a mean-field microkinetic model on r2SCAN+rVV10//rev-vdW-DF2 (worse than guessing on published processes) predicts that thermal ALD of NiAl on Al/Ni-terminated NiAl(110) from Ni(CO)4, then Al(CH3)3, then H2 (doses: 10 Pa for 2 s then 100 Pa for 10 s then 100 Pa for 10 s, with 5 s purges) (remark: this model missed its lab check; growth from the precursor alone may be false; the model has no sink for the precursor's carbon, so any that stays limits growth; unlimited, CVD-like growth from an endless supply of gas, off the film's composition, with solid C favoured) has a net Al growth per cycle (100 °C) of 0.00 atoms/nm², a net Ni growth per cycle (100 °C) of 1.5 atoms/nm², a net Al growth per cycle (200 °C) of 1.4 atoms/nm² and a net Ni growth per cycle (200 °C) of 170 atoms/nm². PBEsol gives (Sr, Zr)-codoped w-AlN with Sr on 25% and Zr on 25% of cation sites (stress-free, one quasi-random Al24Sr12Zr12N48 cell) a static permittivity perpendicular to c (at fixed strain) of 13.50 and a static permittivity along c (at fixed strain) of 17.08. r2SCAN-D4//ωB97X-D3(BJ) predicts that the gas-phase dissociation GaMeF2 → GaF2 + CH3 (remark: not checked against measurements) has a bond dissociation energy at 0 K of 3.07 eV. harmonic transition-state theory on RPBE//rev-vdW-DF2 gives the reaction SiH2OH* → SiHOH* + H* on Ru(0001) (remark: a bond is so stretched that an adsorbate may be little more than its pieces) a log10 of the forward rate constant in s⁻¹ (200 °C) of 13.0, a log10 of the forward rate constant in s⁻¹ (300 °C) of 13.0, a log10 of the forward rate constant in s⁻¹ (400 °C) of 13.0 and a log10 of the backward rate constant in s⁻¹ (300 °C, per site at unit coverages) of 10.3. r2SCAN predicts that a Zn atom (bonded to 4 O at 1.92 to 2.12 Å) in low-density amorphous structure of InGaZnO4 at 4.75 grams per cubic centimetre (defect-free, quenched sample 4) (remark: such values missed their lab check; a learned potential made the glass) has a quadrupole coupling C_Q of ⁶⁷Zn of 32.6 MHz and a field-gradient asymmetry η of 0.49. G0W0 from r2SCAN + r2SCAN relaxation energies predicts that Sr on Si's site in 4H-SiC [P63mc] (on the 2a site with 4 C neighbours at a mean 1.88 Å) (remark: the host's gap may be too narrow; not converged with the cell's size; not checked against measurements) has a transition level above valence band (-1/-2) of 1.96 eV. ωB97M-V/SMD//B3LYP-D4 with 12 explicit outer waters gives the uncharged aqueous species [RuF3(OH)(H2O)2] (octahedral, triplet) a total intrinsic atomic orbital charge on the outer waters of 0.23 e. HSE06-D3//r2SCAN+rVV10 predicts that CHF3 adsorbed on β-Si3N4(0001) with 6.0 F and 6.0 NH per nm² (coverage 0.67 per nm², intact) (remark: not checked against measurements) has an adsorption energy (negative if bound) of -0.23 eV. r2SCAN gives Rh [No. 225] (under a constant hydrostatic tension of 2 GPa, in tension along [100], other stresses relaxed, stress and strain counted from the hydrostatic state) (remark: run without spin, though a magnetic state lies lower at the highest stress; past the first instability in r2SCAN) a shortest Rh-Rh distance (among the unstrained crystal's neighbours, at the highest stress) of 2.53 Å and a longest Rh-Rh distance (among the unstrained crystal's neighbours, at the highest stress) of 3.05 Å. r2SCAN+rVV10 predicts that the reaction Si-H + H2S → Si-SH + H2 of one molecule with one Si-H bond in hydrogenated amorphous silicon nitride (a-SiN:H, 20 at.% H, Si44N62H26 supercell) (at one 1.48 Å bond picked for a low transition state, with the attacked Si bonded to 1 H and 3 N, and the leaving H to 1 Si, in the product) (remark: the glass is a bond-switching model; other bonds change too) has a Bader charge of the attacked Si of 2.99 e and a Bader charge of the molecule's S of -0.77 e. r2SCAN+rVV10 predicts that Si-substituted Pca2₁ HfO2, 6.25% of cation sites (clamped to the polar phase's (111) plane at +1% biaxial strain, in its own lowest orientation, one quasi-random Hf30Si2O64 cell) has an effective coordination number of Si of 5.2, a mean bond length of Si of 1.798 Å, an effective coordination number of Hf of 6.3, a mean bond length of Hf of 2.116 Å, an effective coordination number of O of 3.1 and a mean bond length of O of 2.081 Å. rev-vdW-DF2//r2SCAN+rVV10 gives Al(NMe2)3 adsorbed on bare Ge(100), with buckled dimers (p(2×2)) (coverage 0.78 per nm², intact) (remark: the same calculation in r2SCAN+rVV10 missed its lab check; counts from the monomer, though the vapour can be largely dimers) an adsorption energy (negative if bound) of -2.22 eV. r2SCAN+rVV10 gives the ilmenite polymorph of SrSnO3 (stress-free, space group R-3) (remark: not checked against measurements; the ilmenite-type cell's phonons weren't tested) a shortest lattice constant of 5.601 Å, a middle lattice constant of 5.601 Å, a longest lattice constant of 16.105 Å, a volume per formula unit of 72.91 Å³ and a largest displacement from an ideal site of 0.14 Å. CCSD(T)//ωB97X-D3(BJ) predicts that S atom elimination from WO2S upon gas-phase electron capture to leave the WO2⁻ anion (remark: not checked against measurements; spin-contaminated) has a thermochemical threshold energy at 0 K of 2.33 eV. LDA predicts that polar orthorhombic (Pca21) ZrO2 with Er on 6.25% of the cation sites and compensating vacancies on 1.56% of the O sites ((001) film at +2% biaxial strain, one quasi-random Zr30Er2O63 cell, single domain, axis 1 the long one and 3 along the polarization as counted from fluorite) (remark: not checked against measurements) has a piezoelectric constant d33,f of a clamped film (along its normal) of -6.33 pm/V. ωB97M-V/SMD//B3LYP-D4 gives the third intermediate in the aqueous oxidation of the Ge-Si bond of Ge(SiH3)(OH)2-SiH3 (a cluster model of SiGe) by HO2⁻ (2 further explicit waters, etchant at 1 mol/L, multistep oxidation; at this point: with the bond broken and nothing in its place) an intrinsic atomic orbital charge on the central Ge of 0.36 e and an intrinsic atomic orbital charge on the leaving Si of 1.02 e. one-shot HSE06 on r2SCAN+rVV10 orbitals and geometries predicts that a free-standing (001) slab of tetragonal (P42/nmc) Hf0.5Zr0.5O2 with 4 cation layers (indexed on a 3.6 × 3.6 × 5.2 Å cell, Hf and Zr in alternate planes, with 2 × (O replaced by 2 F) on each face per 26 Å² cell) (remark: not checked against measurements) has an energy of the crystal that it was cut from relative to the bulk monoclinic (P21/c) phase of 125.5 meV per cation. RPBE//rev-vdW-DF2 gives Mo(cyclo[CCHCHCHCHCH]) adsorbed on Mo(321) precovered with 7.2 C per nm² (1.11 nm² cell) (remark: the same calculation in rev-vdW-DF2 missed its lab check on clean surfaces; the surface itself rearranges; the layer rearranges into a higher form than its reference, and a lower one may exist) a formation energy (against Mo(s), CH4(g) and H2(g)) of 6.82 eV and a change in adsorption energy from the clean surface (positive if weaker) of 0.00 eV. a collision-limit estimate on PBE0-D3(BJ) gives the gas-phase reaction CrO2(OH)2 → CrO2(OH) + OH (remark: not checked against measurements) a log10 of an upper bound on the high-pressure rate constant in s⁻¹ (200 °C) of -16.4, a log10 of an upper bound on the high-pressure rate constant in s⁻¹ (300 °C) of -10.3 and a log10 of an upper bound on the high-pressure rate constant in s⁻¹ (400 °C) of -6.0. DD-RSH-CAM predicts that Ag at the Cd position (AgCd) in hawleyite (CdS) (remark: a charge may not be stable; a lower state may be missing; this method missed its lab check on levels) has a zero phonon line (electron capture at charge 0) of 1.90 eV, a relaxation energy (electron capture at charge 0) of 0.28 eV, a mean phonon energy (electron capture at charge 0) of 28 meV, a lower bound on the Huang Rhys factor (electron capture at charge 0) of 10.1, a classical barrier to nonradiative capture (electron capture at charge 0) of 2.34 eV and an emission peak if radiative (electron capture at charge 0) of 1.62 eV. HSE06 predicts that F at the Te position (FTe) in alpha-As2Te3 (on the 4i site with 3 As neighbours at a mean 2.82 Å, with the pure elements as reservoirs) (remark: not checked against measurements) has a formation energy with Fermi level in mid gap of -2.21 eV, a most stable charge with Fermi level in mid gap of 1 e, a formation energy with Fermi level at valence band top (charge +1) of -2.59 eV and a formation energy with Fermi level at valence band top (charge -1) of -1.56 eV. HSE06-D3(BJ)//r2SCAN+rVV10 predicts that BCl3 adsorbed on Si(100)-(2×1), with one Cl on each dimer atom (1.18 nm² cell) (remark: not checked against measurements) has a molecular adsorption energy (negative if bound) of -0.30 eV. r2SCAN gives O at the coincidence boundary between Ir (111) and Ti (0001) (one solute atom per 1.02 nm², matched at 16:13 surface cells, rotated by 13.9°, Ti strained by 2.7% and 2.7%) (remark: this method missed its lab check; an idealized interface, with no sites tried inside the Ti; the interface's composition is only metastable; a lower structure may exist; a lower, rearranged form isn't counted; the conductor would break within itself first) a Rice-Wang change in the work of separation per solute atom (negative if embrittling) (solute on the Ti fracture surface) of -1.25 eV and a change in the work of separation per area (solute on the Ti fracture surface) of -0.20 J/m². PBE0-D3(BJ) gives gaseous SiCpCl3 a shortest Si-C distance (centre to ligand) of 1.872 Å, a longest Si-C distance (centre to ligand) of 3.561 Å, a shortest Si-Cl distance (centre to ligand) of 2.028 Å, a longest Si-Cl distance (centre to ligand) of 2.041 Å, an intrinsic atomic orbital charge on the central Si of 1.16 e and a Bader charge on the central Si of 2.89 e.